Simulation summary

Calculations on a surface Pd atom (bonded to 9 Pd; level with the surface's top heavy atom; one of 16 alike) of bare Pd(111) slab with r²SCAN ΔSCF on r²SCAN+rVV10 geometries yield a Pd 3d5/2 BE (vs. E_F, one-point calibration to experiment) of 334.83 eV, a binding energy offset of the palladium 3d5/2 photoemission peak from the substrate's own peak of -0.26 eV, a Pd 3d5/2 BE shift from the substrate line (initial-state part only) of -0.41 eV and a final-state contribution to the Pd 3d5/2 core-level shift relative to the substrate peak of 0.15 eV.